{"compound": "IrCo3Ni2", "space_group": "#156", "system": "(11-20) facet, 3.8 Å thick layer", "method": "DFT-PBEsol", "electronic density of states near the Fermi level (within about 0.2 eV) [states/eV per atom]": 1.503, "spin polarization ratio near the Fermi energy [%]": -51.99, "largest local spin magnetic moment μ_spin [μB]": 1.973}
{"compound": "Mg3WN4", "space_group": "#31", "system": "tantalum incorporated on the tungsten sublattice, on 1 of 4 sublattice sites", "method": "DFT-PBEsol", "computed widest gap in the density of states around E_F [eV]": 3.442, "computed energy separation between the highest filled and lowest empty states [eV]": 0.000}
{"compound": "CrFe2GaC", "space_group": "#123", "system": "neutral chromium monovacancy, 30 atoms per supercell", "method": "DFT-PBEsol", "electronic density of states near the Fermi level (within about 0.4 eV) [states/eV per atom]": 0.894, "spin polarization ratio near the Fermi energy [%]": -17.53, "net μ_spin per cell [μB]": 16.84, "largest local spin magnetic moment μ_spin [μB]": 1.383}
{"compound": "Rb2AsOF5", "space_group": "#107", "method": "DFT-r2SCAN", "heat of formation [eV atom⁻¹]": -2.56}
{"compound": "ScAuGa", "space_group": "P63/mmc", "method": "DFT-PBEsol", "electronic density of states near the Fermi level (within about 0.2 eV) [states/eV per atom]": 0.684, "VRH shear modulus G [GPa]": 52.09, "VRH Young's modulus [GPa]": 135.1, "single-crystal elastic constant C11 [GPa]": 231.0, "single-crystal elastic constant C12 [GPa]": 99.92, "single-crystal elastic constant C13 [GPa]": 75.43}
{"compound": "PtGaSi", "space_group": "F-43m", "system": "Pb substituting for Si, 1 in 8", "method": "r2SCAN+SOC", "substitution energy [eV]": 1.28}
{"compound": "Al6P3As2Sb", "space_group": "#8", "system": "neutral antisite antimony on the aluminum sublattice (site 2 of 6), 72 atoms per supercell", "method": "DFT-HSE06", "computed widest gap in the density of states around E_F [eV]": 0.626, "computed energy separation between the highest filled and lowest empty states [eV]": 0.626}
{"compound": "VNbO4", "space_group": "#51", "method": "HISS", "computed band-gap energy [eV]": 1.91}
{"compound": "Ga2AlSb3", "space_group": "#186", "system": "(10-10) facet, 3.7 Å thick layer", "method": "TM", "computed band-gap energy [eV]": 1.40}
{"compound": "VCr7", "space_group": "I4/mmm", "system": "(100) surface, 6.0 Å film", "method": "DFT-r2SCAN", "computed band-gap energy [eV]": 0.00}
{"compound": "Pd3PtSn8", "space_group": "Pm-3m", "method": "LAK", "remark": "doubtful: it includes the strain energy of another functional's geometry", "alloy formation enthalpy from the Fm-3m parent compounds PtSn2 and PdSn2 [meV atom⁻¹]": 4.898}
{"compound": "CdZn7S6Te2", "space_group": "#8", "system": "neutral cadmium self-interstitial, 32-atom host supercell, chemical potentials taken from the elemental phases", "method": "SevenNet-0 (machine-learned potential)", "formation energy E_f [eV]": 1.84}